DFT results

At the DFT-PBEsol level, the Ni_{Pt} defect (6-fold site) in Pt5Pu in F-43m, No. 216 (1 in 20) (remark: not the ground state) shows a density of states within about 0.4 eV of the Fermi level of 1.757 states/eV per atom, a spin polarisation near the Fermi level of 61.93 %, a net spin moment of the cell of 15.26 μB and a largest spin moment on one atom of 4.573 μB.

According to DFT-r2SCAN, the neutral Ti_{i} defect in VTi2ZrS8 in P-1, No. 2 (36-atom cell) has a density of states within about 0.4 eV of the Fermi level of 0.263 states/eV per atom, a spin polarisation near the Fermi level of 67.57 %, a net spin moment of the cell of 6.99 μB and a largest spin moment on one atom of 1.832 μB.

At the mBEEF level, a neutral Se vacancy in YScAsSe in R3m (52-atom cell) shows a density of states within about 0.4 eV of the Fermi level of 0.476 states/eV per atom.

At the DFT-PBEsol level, Y3MgN in Pm-3m, No. 221 shows a density of states within about 0.4 eV of the Fermi level of 0.902 states/eV per atom.

According to DFT-r2SCAN, BaRh2Cd in Pmmn has a density of states within about 0.4 eV of the Fermi level of 0.843 states/eV per atom.

According to HSEsol, Ti3B4 in C2/m, No. 12 has a density of states within about 0.4 eV of the Fermi level of 0.245 states/eV per atom.

According to DFT-r2SCAN, Pd3Au2Al in Cmmm has a density of states within about 0.4 eV of the Fermi level of 0.277 states/eV per atom.

At the r2SCAN+rVV10 level, WTe2 in Pmn21 shows a density of states within about 0.4 eV of the Fermi level of 0.225 states/eV per atom.

According to optB86b-vdW, the As_{Si} defect (site 2 of 2) in Pd2Si (palladium silicide) in P31m, No. 157 (1 in 9) has a density of states within about 0.4 eV of the Fermi level of 0.206 states/eV per atom.

According to DFT-r2SCAN, Rh3PtRu8 in P1, No. 1 (close pair) has a density of states within about 0.4 eV of the Fermi level of 0.968 states/eV per atom and an interaction energy of the pair (negative for attraction) of -0.025 eV.

At the AM05 level, PtCoRuTa in Pmmm, No. 47 shows a density of states within about 0.4 eV of the Fermi level of 0.797 states/eV per atom.

According to vdW-DF-cx, the Co_{Rh} defect in PtRhV6 in Pm-3, No. 200 (1 in 4) has a density of states within about 0.4 eV of the Fermi level of 1.174 states/eV per atom.